crystal & system & functional & remark & result \\
\hline
splitting of adsorbed Ta(NH)Cl$_{3}$ into adsorbed TaNCl$_{3}$ and one hydrogen adatom on the nitrogen-terminated (10$\bar{1}$1) plane of epsilon-phase TaN & - & r2SCAN+rVV10//rev-vdW-DF2 & the same calculation in rev-vdW-DF2 missed its lab check & activation barrier relative to the adsorbed reactant 0.81 eV \\
the reaction RuO(tmm)* → RuO* + tmm* on Ru(10-11) & tmm: trimethylenemethane & rev-vdW-DF2 & this method missed its lab check; DFT didn't follow the whole path & activation barrier relative to the adsorbed reactant 0.65 eV \\
decomposition N(CH$_{3}$)$_{3}$* → CH$_{3}$N(CH$_{2}$)CH$_{3}$* + H* over Al-terminated γ-TiAl(110) & - & rev-vdW-DF2 & this method missed its lab check & activation barrier relative to the adsorbed reactant 1.58 eV; transition-state energy relative to the gas-phase reactant 0.52 eV \\
the reaction MeCpH* → (MeCp)* + H* on Ir(111) & MeCpH: 1-methylcyclopentadiene & optB88-vdW//rev-vdW-DF2 & the same calculation in rev-vdW-DF2 missed its lab check & activation barrier relative to the adsorbed reactant 0.69 eV; transition-state energy relative to the gas-phase reactant -1.70 eV \\
reaction Al(C2H5)2(Cp)* → Al(C2H5)2* + (Cp)* on Al-terminated Al3Ti(110) & - & r2SCAN+rVV10//rev-vdW-DF2 & the same calculation in rev-vdW-DF2 missed its lab check; the barrier may be far too high, as the path may not begin at the reactant's lowest pose; DFT didn't follow the whole path & activation barrier relative to the adsorbed reactant 0.67 eV; transition-state energy relative to the gas-phase reactant -0.45 eV \\
the reaction SiCl2SiCl3* → SiCl3* + SiCl2* on Si-terminated C54-TiSi2(111) precovered with 8.8 Si per nm² & 1.36 nm² cell & optB88-vdW//rev-vdW-DF2 & the same calculation in rev-vdW-DF2 missed its lab check on clean surfaces' barriers; the barrier may be too high, as the path starts above the reactants' lowest state & activation barrier relative to the adsorbed reactant 1.08 eV; E$_{a}$ of the reverse step, with the products adsorbed apart as the reference 1.28 eV; change in apparent activation energy relative to the clean surface, both measured from the gas phase 0.67 eV \\
the reaction MoO(OH)* → MoO2* + H* on Mo(321) & - & optB88-vdW//rev-vdW-DF2 & the same calculation in rev-vdW-DF2 missed its lab check & activation barrier relative to the adsorbed reactant 0.44 eV \\
the reaction Ti(N(CH3)2)(NH3)* → Ti(N(CH3)2)(NH2)* + H* on N/Ti-terminated TiN(100) & - & rev-vdW-DF2 & this method missed its lab check; the barrier may be too low, as DFT didn't follow the whole path & activation barrier relative to the adsorbed reactant 0.39 eV \\